First-principles data

[HSE06] near-interfacial C_i defect in an a-Al2O3/a-InGaZn4O7 stack, 1.3 Å into the amorphous Al2O3 from interface 2, bonded to 2 O + 1 Zn at charge +2, bonded to 1 Al + 1 In + 2 O at charge 0 (remark: one site in one model; shallow levels aren't counted; its depth differs with its charge): charge state stable throughout the band gap of amorphous InGaZn4O7 = 2 e